Simulation summary

[r²SCAN+rVV10] ordered PbTe₀.₅Se₀.₅ (R3̄m): barycentre of the filled part of the Te 5p band referenced to the valence band edge E_v = -2.07 eV, 4p-projected electron count per Se site in the occupied bands = 4.6, barycentre of the filled part of the Se 4p band referenced to the valence band edge E_v = -2.41 eV
[r²SCAN+U] Co2Pd2O7 (Fd-3m): formation energy per atom = -0.72 eV per atom
[r²SCAN+U] Ba2NiF6 (Cmce): NN Ni–F separation = 1.94 Å, NN Ba–F separation = 2.64 Å
[HSE06 hybrid DFT] Zr₂TiTe₆ (C2/m): theoretical bandgap = 0.00 eV
[r²SCAN+rVV10] KCdPaCl₆ (P3̄1c): E_above_hull = 157 meV/atom, atomisation energy per atom = 3.78 eV per atom, density = 3.56 g/cm^3, formation energy with SOC = -1.886 eV per atom
[r2SCAN meta-GGA] Mg14ZrSn (P-6m2): plasma frequency = 3.81 eV, rms band velocity at the Fermi level = 5.51 ×10⁵ m/s, ρ·λ = 20.9 ×10⁻¹⁶ Ω m², smallest principal plasma frequency = 2.69 eV, ħω_p (max) = 4.27 eV, best-axis ρλ = 17.7 ×10⁻¹⁶ Ω m²
[r2SCAN meta-GGA] Tl2CoNp3O12 (C2/m): NN Co–O separation = 1.86 Å, NN Np–O separation = 1.91 Å, NN Tl–O separation = 2.87 Å
[r2SCAN meta-GGA] BaMoO₃(SeO₃) (P2₁/c): electron effective mass = 3.40 m_0
[r2SCAN meta-GGA] YInGe₂ (P4/mmm): mean net atomic charge of Y from Bader analysis = 1.59 e, mean net atomic charge of In from Bader analysis = -0.02 e, mean net atomic charge of Ge from Bader analysis = -0.79 e
[r2SCAN meta-GGA] Ca₅Ge₃F (I4/mcm): formation energy per atom = -1.33 eV per atom
[r²SCAN+U+rVV10] CsBaCrCl₆ (P312): n-type DOS effective mass = 10 m_0, effective density of states for electrons at T = 300 K = 8.2e+20 per cm³, separation between the lowest conduction band and the next one of the same spin = 0.00 eV, energy of the opposite-spin conduction band minimum above the CBM = 1.34 eV, hole effective mass m_p* = 13 m_0, hole density-of-states effective mass = 9.4 m_0
[r2SCAN meta-GGA] La2Pt3Si (Pmm2): stiffness coefficient c11 = 113 GPa, stiffness coefficient c12 = 88.7 GPa, stiffness coefficient c13 = 75.7 GPa, stiffness coefficient c22 = 174 GPa, stiffness coefficient c23 = 128 GPa, stiffness coefficient c33 = 186 GPa